Computed values

HSE06+D3(BJ)//r²SCAN+rVV10 gives Ni_2 supported on Si(100)(2×1)-H, two H per dimer (one on each dimer atom) (most stable structure found, including reactions with the surface) (remark: the same calculation in r2SCAN+rVV10 missed its lab check; an atom lies within the surface; it reacts with the surface, and a lower structure may well be missing) a binding energy per atom relative to isolated adatoms (positive = bound) of -0.03 eV and a per-atom atomisation energy of the adsorbed cluster into gas-phase atoms, leaving the clean slab of 3.33 eV.
PBEsol predicts that Ru3 cluster adsorbed on clean TiN(100) (lowest-energy isomer identified, without surface reaction) (remark: the same calculation in r2SCAN+rVV10 missed its lab check) has a binding energy per atom relative to isolated adatoms (positive = bound) of 0.85 eV, an energy required to detach a single atom from the cluster onto the bare surface as an isolated adatom of 1.44 eV, a per-atom energy with the bulk metal as zero of 2.36 eV and a per-atom atomisation energy of the adsorbed cluster into gas-phase atoms, leaving the clean slab of 5.41 eV.
r²SCAN+rVV10 gives Ag_3/θ-TaN(0001) with 1 ML NH occupying the next N sites (lowest-energy isomer identified, without surface reaction) (remark: this method missed its lab check; the program warned about an electronic state; the slab's magnetism may be an artefact; an idealized termination) a binding energy per atom relative to isolated adatoms (positive = bound) of 1.06 eV, an energy required to detach a single atom from the cluster onto the bare surface as an isolated adatom of 1.51 eV, a per-atom energy with the bulk metal as zero of 1.58 eV and a per-atom atomisation energy of the adsorbed cluster into gas-phase atoms, leaving the clean slab of 1.59 eV.
PBEsol predicts that Sn_3 on low-temperature (α) cristobalite SiO2(101), 4.9 F·nm⁻² (lowest-energy isomer identified, without surface reaction) (remark: the same calculation in r2SCAN+rVV10 missed its lab check) has a binding energy per atom relative to isolated adatoms (positive = bound) of 1.92 eV and an energy required to detach a single atom from the cluster onto the bare surface as an isolated adatom of 3.14 eV.